DFT results

Sn$_3$Se$_2$S$_4$, $\mathrm{Ga_{Sn}}$ defect (site 1 of 2) in a sheet, 1-in-12 replacement
functional: PBE
work function: 6.5 eV

Ru3Co2NiAl6 (P-3m1), (10-10) surface, 7.1 Å film
functional: PBEsol
work function: 4.6 eV

(0001)-oriented Fe$_2$PtNi$_9$ surface (No. 164), d$_{slab}$ = 6.2 Å
functional: PBE
work function: 5.1 eV

(010)-oriented Ba$_2$Sn surface (No. 62), d$_{slab}$ = 8.3 Å
functional: PBEsol
work function: 2.7 eV

Pd4S (P-421c), (100) surface, 5.1 Å film
functional: PBE
work function: 5.1 eV

AuCu, (110)-oriented slab, t ≈ 10 Å, outermost Au atoms replaced with Ti
functional: PBE
work function: 4.0 eV

(010)-oriented TiTa$_3$NbC$_5$ surface (No. 44), d$_{slab}$ = 8.9 Å
functional: PBE
work function: 3.6 eV

Pt2Ga3 (P-3m1), (0001) surface, 10.4 Å film
functional: PBEsol
work function: 4.4 eV

(11$\bar{2}$0)-oriented TaNbC$_2$ surface (No. 166), d$_{slab}$ = 7.9 Å
functional: PBEsol
work function: 4.0 eV

1T-ferrous chloride (No. 164), 2D sheet, layer count 2
functional: LDA
work function: 5.3 eV

TaMoAs$_2$I$_2$ (No. 8), 2D sheet, layer count 2
functional: PBE+D3(BJ)
remark: doubtful
work function: 3.3 eV

BaSi2 (P6/mmm), (11-20) surface, 8.2 Å film
functional: PBE
work function: 3.2 eV

(001)-oriented Pt$_3$Pd$_2$ surface (No. 12), d$_{slab}$ = 4.4 Å
functional: WC
work function: 5.0 eV

(10$\bar{1}$1)-oriented tetratin triphosphide surface (No. 166), d$_{slab}$ = 10.4 Å
functional: PBE
work function: 4.5 eV

YAl2Ge2 (P-3m1), (11-20) surface, 8.5 Å film
functional: revPBE
work function: 3.9 eV

RuAl$_2$, (10$\bar{1}$0)-oriented slab, parent-cubic {211} orientation, with a thickness of about 15 Å
functional: PBEsol
work function: 4.3 eV

HfSn (P213), (001) surface, 5.6 Å film
functional: PBEsol
work function: 4.0 eV

calcium disilicide, (11$\bar{2}$0)-oriented slab, t ≈ 10 Å, outermost Ca atoms replaced with Ba
functional: PBE
work function: 3.0 eV

(10$\bar{1}$0)-oriented MnCu surface (No. 166), d$_{slab}$ = 4.2 Å
functional: rev-vdW-DF2
remark: doubtful
work function: 4.7 eV

(110)-oriented B2 SiRu surface, d$_{slab}$ = 8.2 Å
functional: PBEsol
work function: 5.0 eV

Cu$_3$In$_2$AlO$_6$, (100)-oriented slab, thickness ≈ 14 Å, indices referred to the ordered cell, S substituted for the outermost O
functional: PBEsol
work function: 4.9 eV

W$_3$Ge$_2$Si$_4$, (100)-oriented slab, approximately 12 Å in thickness, {112}-oriented with respect to the parent tetragonal axes
functional: LDA
work function: 4.9 eV

BiSb$_3$Te$_6$, $\mathrm{Ti_{Sb}}$ defect (site 1 of 3) in a sheet, 1-in-6 replacement
functional: PBEsol
remark: doubtful
work function: 4.4 eV

(010)-oriented TaW surface (No. 65), d$_{slab}$ = 6.9 Å
functional: WC
work function: 4.9 eV

(001)-oriented W$_4$GaS$_8$ surface (No. 216), d$_{slab}$ = 14.7 Å
functional: revPBE
work function: 4.6 eV

(110)-oriented iron surface (No. 225), d$_{slab}$ = 10.8 Å
functional: r2SCAN+rVV10
remark: doubtful
work function: 4.6 eV
measured: Fe (phase not stated): work function 4.5 eV (single crystal, (110) face, stepped surface)

(100)-oriented Sc$_4$AlN$_5$ surface (No. 12), d$_{slab}$ = 18.2 Å
functional: LDA
work function: 3.4 eV

AuCuSn8 (C222), (010) surface, 17.7 Å film
functional: PBE+rVV10L
work function: 4.1 eV

Nb3MoCN2 (I4mm, No. 107), (100) face, film thickness 6.5 Å
functional: r2SCAN
work function: 3.5 eV

(111)-oriented bcc indium surface, d$_{slab}$ = 8.8 Å
functional: PBEsol
work function: 3.9 eV
measured: In (tetragonal, In type, I4/mmm): work function 4.08 eV

(110)-oriented Mn$_2$IrAu surface (No. 123), d$_{slab}$ = 4.0 Å
functional: PBEsol
remark: not the ground state
work function: 4.8 eV

ZrTiSe$_2$Te$_2$, neutral $\mathrm{Se_{Te}}$ defect (next to 1 Ti and 2 Zr) in a sheet, cell size N$_{atoms}$ = 36
functional: PBE
remark: doubtful
work function: 5.0 eV